Simulation summary

Task: estimate the DFT-r2SCAN result for an O atom (bonded to 2 In, 1 Ga and 1 Zn; 2.50 Å from the defect) at interstitial H (charge -1; as H on metal; nearest metals Ga at 1.7 Å, Ga at 1.9 Å, Ga at 2.8 Å, Ga at 2.9 Å and In at 3.3 Å) in a-In–Ga–Zn–O with cation ratio In:Ga:Zn = 3:2:1 (remark: not checked against measurements; a learned potential made the glass; usually not the lowest form at this charge; without the cell's charged background, about 0.2 eV higher per unit of positive charge; with the core hole its sign may differ).
Answer: initial-state O 1s core-level binding energy shift relative to the O average in the defect-free film -0.28 eV and change in the atom's initial-state O 1s binding energy on introducing the defect -0.17 eV

Q: What does PBE0-D3(BJ)/SMD//B3LYP-D4 give for the breaking of the germanium–oxygen bond of Ge(OH)3-OSiH3, a cluster mimicking the oxide formed from SiGe, by the F⁻ ion in water (6 added explicit waters, c(etchant) = 1 mol/L, along the associative path) (remark: this method missed its lab check)?
A: The Gibbs energy of activation at 25 °C taken as the largest increase from the reactants or any preceding minimum is 51.8 kJ/mol and the log10 of the per-bond transition state theory rate in s⁻¹ at 25 °C in 1 M etchant is 3.7.